compound  space group  case  theory  z − z(unrelaxed terrace) [Å]  closest Bi-Cu contact [Å]
Cu  Fm-3m, cubic  Bi impurity on the (111) surface, unreconstructed stepped (332) surface, 11.7 Å wide terraces, close-packed B steps with triangular microfacets, one first-layer Cu at the terrace center replaced by Bi every 7.6 Å parallel to the step  PBEsol  0.89  2.72